Crystal & Symmetry & Case & Method & Remark & Result \\
\hline
Na$_{4}$Ga$_{4}$As$_{3}$P & P1, no. 1 & - & PET-OMAD-S (machine-learned potential) & - & shear modulus (VRH average) 15.58 GPa; Young's modulus (Voigt–Reuss–Hill average) 40.71 GPa; Hill-averaged Poisson ratio 0.306; longitudinal wave speed c$_{L}$ in a polycrystal 3.807 km s⁻¹; isotropic aggregate V$_{S}$ 2.011 km s⁻¹; Debye temperature (elastic) 237.1 K \\
Ba$_{3}$SiO & Imma, no. 74 & - & DFT (r2SCAN) & - & shear modulus (VRH average) 15.22 GPa; Young's modulus (Voigt–Reuss–Hill average) 40.70 GPa; Hill-averaged Poisson ratio 0.337; longitudinal wave speed c$_{L}$ in a polycrystal 3.549 km s⁻¹; isotropic aggregate V$_{S}$ 1.760 km s⁻¹ \\
Ti$_{4}$Si$_{2}$SnPb & P2/m, no. 10 & - & MACE-MPA-0 (machine-learned potential) & - & shear modulus (VRH average) 18.62 GPa; Young's modulus (Voigt–Reuss–Hill average) 51.58 GPa; Hill-averaged Poisson ratio 0.385; longitudinal wave speed c$_{L}$ in a polycrystal 3.984 km s⁻¹; isotropic aggregate V$_{S}$ 1.721 km s⁻¹; Debye temperature (elastic) 217.2 K \\
Mn$_{2}$Al$_{5}$Ga & Pbam, no. 55 & - & PET-OMat-S (machine-learned potential) & not the ground state & shear modulus (VRH average) 50.17 GPa; Young's modulus (Voigt–Reuss–Hill average) 129.6 GPa; Hill-averaged Poisson ratio 0.292; longitudinal wave speed c$_{L}$ in a polycrystal 6.160 km s⁻¹; isotropic aggregate V$_{S}$ 3.341 km s⁻¹; Debye temperature (elastic) 454.9 K \\
CuAg$_{3}$C$_{4}$N$_{4}$S$_{4}$ & P1, no. 1 & - & PET-OMAD-S (machine-learned potential) & - & shear modulus (VRH average) 6.54 GPa; Young's modulus (Voigt–Reuss–Hill average) 17.35 GPa; Hill-averaged Poisson ratio 0.327; longitudinal wave speed c$_{L}$ in a polycrystal 2.594 km s⁻¹; isotropic aggregate V$_{S}$ 1.315 km s⁻¹; Debye temperature (elastic) 170.7 K \\
CrRhNi2 & F222 & - & MACE-MPA-0 (machine-learned potential) & - & shear modulus (VRH average) 113.0 GPa; Young's modulus (Voigt–Reuss–Hill average) 287.4 GPa; Hill-averaged Poisson ratio 0.272; longitudinal wave speed c$_{L}$ in a polycrystal 6.201 km s⁻¹; isotropic aggregate V$_{S}$ 3.471 km s⁻¹; Debye temperature (elastic) 501.7 K \\
RuFe2AlC & P4/mmm & - & MACE-MPA-0 (machine-learned potential) & - & shear modulus (VRH average) 105.7 GPa; Young's modulus (Voigt–Reuss–Hill average) 265.6 GPa; elastic constant C$_{11}$ 316.7 GPa; elastic constant C$_{12}$ 115.2 GPa; elastic constant C$_{13}$ 96.88 GPa; elastic constant C$_{33}$ 391.8 GPa \\
Cr$_{2}$TiTa$_{2}$C$_{5}$ & R3m, no. 160 & - & SevenNet-l3i5 (machine-learned potential) & - & shear modulus (VRH average) 133.9 GPa; Young's modulus (Voigt–Reuss–Hill average) 343.7 GPa; elastic constant C$_{11}$ 443.3 GPa; elastic constant C$_{12}$ 174.2 GPa; elastic constant C$_{13}$ 186.0 GPa; elastic constant C$_{33}$ 400.8 GPa \\
Fe$_{10}$InSn & C2/m, no. 12 & - & SevenNet-l3i5 (machine-learned potential) & - & shear modulus (VRH average) 39.77 GPa; Young's modulus (Voigt–Reuss–Hill average) 109.5 GPa; Hill-averaged Poisson ratio 0.376; longitudinal wave speed c$_{L}$ in a polycrystal 4.921 km s⁻¹; isotropic aggregate V$_{S}$ 2.191 km s⁻¹; Debye temperature (elastic) 311.2 K \\
Nb$_{3}$Co$_{2}$NiSi$_{3}$ & P3m1, no. 156 & - & MACE-MPA-0 (machine-learned potential) & - & shear modulus (VRH average) 54.72 GPa; Young's modulus (Voigt–Reuss–Hill average) 146.8 GPa; elastic constant C$_{11}$ 216.7 GPa; elastic constant C$_{12}$ 112.5 GPa; elastic constant C$_{13}$ 124.8 GPa; elastic constant C$_{33}$ 235.1 GPa \\
RuBi$_{2}$AlO$_{6}$ & R-3, no. 148 & - & MACE-MPA-0 (machine-learned potential) & - & shear modulus (VRH average) 46.92 GPa; Young's modulus (Voigt–Reuss–Hill average) 123.7 GPa; Hill-averaged Poisson ratio 0.318; longitudinal wave speed c$_{L}$ in a polycrystal 4.461 km s⁻¹; isotropic aggregate V$_{S}$ 2.304 km s⁻¹; Debye temperature (elastic) 334.9 K \\
Mo$_{3}$MnIn$_{2}$C$_{2}$ & P3m1, no. 156 & - & PET-OMat-S (machine-learned potential) & - & shear modulus (VRH average) 79.82 GPa; Young's modulus (Voigt–Reuss–Hill average) 204.3 GPa; elastic constant C$_{11}$ 256.1 GPa; elastic constant C$_{12}$ 104.0 GPa; elastic constant C$_{13}$ 99.68 GPa; elastic constant C$_{33}$ 271.7 GPa \\
KZnN$_{3}$O$_{6}$ & R3, no. 146 & - & DFT (PBEsol) & - & shear modulus (VRH average) 17.97 GPa; Young's modulus (Voigt–Reuss–Hill average) 46.04 GPa; elastic constant C$_{11}$ 56.85 GPa; elastic constant C$_{12}$ 19.43 GPa; elastic constant C$_{13}$ 25.52 GPa \\
TiVGe & I4/mmm, no. 139 & - & MACE-MPA-0 (machine-learned potential) & - & shear modulus (VRH average) 76.81 GPa; Young's modulus (Voigt–Reuss–Hill average) 197.1 GPa; elastic constant C$_{11}$ 212.1 GPa; elastic constant C$_{12}$ 150.5 GPa; elastic constant C$_{13}$ 86.33 GPa; elastic constant C$_{33}$ 290.1 GPa \\
Ti2CuAl & P21/m & - & PET-MAD-S 1.6 (machine-learned potential) & - & shear modulus (VRH average) 51.29 GPa; Young's modulus (Voigt–Reuss–Hill average) 133.0 GPa; Hill-averaged Poisson ratio 0.296; longitudinal wave speed c$_{L}$ in a polycrystal 5.898 km s⁻¹; isotropic aggregate V$_{S}$ 3.175 km s⁻¹; Debye temperature (elastic) 426.1 K \\
Ti3NbCN3 & Amm2 & - & PET-OMat-S (machine-learned potential) & - & shear modulus (VRH average) 158.6 GPa; Young's modulus (Voigt–Reuss–Hill average) 396.5 GPa; Hill-averaged Poisson ratio 0.250; longitudinal wave speed c$_{L}$ in a polycrystal 8.941 km s⁻¹; isotropic aggregate V$_{S}$ 5.163 km s⁻¹; Debye temperature (elastic) 788.6 K \\
InAlO$_{3}$ & Pm-3m, no. 221 & - & DFT (PBEsol) & - & shear modulus (VRH average) 89.55 GPa; Young's modulus (Voigt–Reuss–Hill average) 233.0 GPa; elastic constant C$_{11}$ 298.4 GPa; elastic constant C$_{12}$ 143.9 GPa; elastic constant C$_{44}$ 98.82 GPa; Hill-averaged Poisson ratio 0.301 \\
Ra2SrAl2As4 & C2/m & - & PET-MAD-S 1.6 (machine-learned potential) & - & shear modulus (VRH average) 20.48 GPa; Young's modulus (Voigt–Reuss–Hill average) 51.80 GPa; Hill-averaged Poisson ratio 0.265; longitudinal wave speed c$_{L}$ in a polycrystal 3.412 km s⁻¹; isotropic aggregate V$_{S}$ 1.930 km s⁻¹; Debye temperature (elastic) 205.7 K \\
Mn2FeSn3 & Cmmm & - & DFT (r2SCAN) & doubtful & shear modulus (VRH average) 49.25 GPa; Young's modulus (Voigt–Reuss–Hill average) 113.0 GPa; Hill-averaged Poisson ratio 0.147; longitudinal wave speed c$_{L}$ in a polycrystal 4.006 km s⁻¹; isotropic aggregate V$_{S}$ 2.578 km s⁻¹; Debye temperature (elastic) 313.1 K \\
CaPd$_{2}$SiP & I4mm, no. 107 & - & PET-OMat-S (machine-learned potential) & - & shear modulus (VRH average) 39.26 GPa; Young's modulus (Voigt–Reuss–Hill average) 105.0 GPa; elastic constant C$_{11}$ 163.0 GPa; elastic constant C$_{12}$ 58.62 GPa; elastic constant C$_{13}$ 88.20 GPa; elastic constant C$_{33}$ 174.8 GPa \\
Nb3Cu & Cmmm & on the lattice of V3Cu & SevenNet-0 (machine-learned potential) & doubtful: it relaxed to a cell whose proportions differ from the given one's by over 8% & shear modulus (VRH average) 57.14 GPa; Young's modulus (Voigt–Reuss–Hill average) 164.9 GPa; Hill-averaged Poisson ratio 0.443; longitudinal wave speed c$_{L}$ in a polycrystal 7.209 km s⁻¹; isotropic aggregate V$_{S}$ 2.311 km s⁻¹; Debye temperature (elastic) 330.8 K \\
Sr$_{2}$SnTe$_{3}$ & P-3m1, no. 164 & fixed Ca$_{2}$SnTe$_{3}$ cell & DFT (r2SCAN) & - & shear modulus (VRH average) 27.37 GPa; Young's modulus (Voigt–Reuss–Hill average) 70.58 GPa; elastic constant C$_{11}$ 89.69 GPa; elastic constant C$_{12}$ 28.79 GPa; elastic constant C$_{13}$ 47.03 GPa \\
SrCu$_{3}$Ge$_{4}$O$_{12}$ & Im-3, no. 204 & - & MACE-MPA-0 (machine-learned potential) & - & shear modulus (VRH average) 105.1 GPa; Young's modulus (Voigt–Reuss–Hill average) 263.8 GPa; elastic constant C$_{11}$ 315.4 GPa; elastic constant C$_{12}$ 111.0 GPa; elastic constant C$_{44}$ 107.1 GPa; Hill-averaged Poisson ratio 0.255 \\
InGaAlAs$_{3}$ & P3m1, no. 156 & - & PET-MAD-S 1.6 (machine-learned potential) & - & shear modulus (VRH average) 33.42 GPa; Young's modulus (Voigt–Reuss–Hill average) 84.96 GPa; elastic constant C$_{11}$ 111.7 GPa; elastic constant C$_{12}$ 38.73 GPa; elastic constant C$_{13}$ 33.12 GPa; elastic constant C$_{33}$ 123.9 GPa \\
Ti$_{3}$Co$_{5}$Al$_{2}$ & P4/mmm, no. 123 & - & PET-OMat-S (machine-learned potential) & - & shear modulus (VRH average) 77.02 GPa; Young's modulus (Voigt–Reuss–Hill average) 199.7 GPa; elastic constant C$_{11}$ 242.7 GPa; elastic constant C$_{12}$ 126.1 GPa; elastic constant C$_{13}$ 122.0 GPa; elastic constant C$_{33}$ 244.7 GPa \\
W$_{2}$Ru$_{5}$Cu & Amm2, no. 38 & - & MACE-MPA-0 (machine-learned potential) & - & shear modulus (VRH average) 116.0 GPa; Young's modulus (Voigt–Reuss–Hill average) 310.9 GPa; Hill-averaged Poisson ratio 0.340; longitudinal wave speed c$_{L}$ in a polycrystal 5.905 km s⁻¹; isotropic aggregate V$_{S}$ 2.908 km s⁻¹; Debye temperature (elastic) 401.7 K \\
TiNbW2Al12 & Pmmm & - & PET-OMAD-S (machine-learned potential) & - & shear modulus (VRH average) 82.72 GPa; Young's modulus (Voigt–Reuss–Hill average) 204.0 GPa; Hill-averaged Poisson ratio 0.233; longitudinal wave speed c$_{L}$ in a polycrystal 6.464 km s⁻¹; isotropic aggregate V$_{S}$ 3.813 km s⁻¹; Debye temperature (elastic) 508.0 K \\
La$_{2}$Pt$_{5}$Si$_{2}$ & P4/mmm, no. 123 & - & SevenNet-0 (machine-learned potential) & - & shear modulus (VRH average) 27.35 GPa; Young's modulus (Voigt–Reuss–Hill average) 76.76 GPa; elastic constant C$_{11}$ 157.2 GPa; elastic constant C$_{12}$ 103.1 GPa; elastic constant C$_{13}$ 124.8 GPa; elastic constant C$_{33}$ 192.0 GPa \\
LiGa$_{2}$PSe$_{2}$ & I-4m2, no. 119 & - & PET-OMAD-S (machine-learned potential) & - & shear modulus (VRH average) 21.10 GPa; Young's modulus (Voigt–Reuss–Hill average) 55.20 GPa; elastic constant C$_{11}$ 102.3 GPa; elastic constant C$_{12}$ 16.88 GPa; elastic constant C$_{13}$ 33.10 GPa; elastic constant C$_{33}$ 64.81 GPa \\
MnFe$_{2}$PtCo$_{2}$ & Cmmm, no. 65 & - & PET-OMat-S (machine-learned potential) & - & shear modulus (VRH average) 58.53 GPa; Young's modulus (Voigt–Reuss–Hill average) 158.4 GPa; Hill-averaged Poisson ratio 0.353; longitudinal wave speed c$_{L}$ in a polycrystal 4.974 km s⁻¹; isotropic aggregate V$_{S}$ 2.371 km s⁻¹; Debye temperature (elastic) 339.9 K \\
CoPtCu$_{6}$ & P-6m2, no. 187 & - & EAM (force field) & - & shear modulus (VRH average) 54.42 GPa; Young's modulus (Voigt–Reuss–Hill average) 145.2 GPa; elastic constant C$_{11}$ 234.1 GPa; elastic constant C$_{12}$ 129.1 GPa; elastic constant C$_{13}$ 80.57 GPa; elastic constant C$_{33}$ 261.2 GPa \\
Y$_{4}$AlAs$_{5}$ & I4/m, no. 87 & - & PET-OMAD-S (machine-learned potential) & - & shear modulus (VRH average) 41.50 GPa; Young's modulus (Voigt–Reuss–Hill average) 105.6 GPa; elastic constant C$_{11}$ 152.7 GPa; elastic constant C$_{12}$ 49.71 GPa; elastic constant C$_{13}$ 27.23 GPa; elastic constant C$_{33}$ 181.5 GPa \\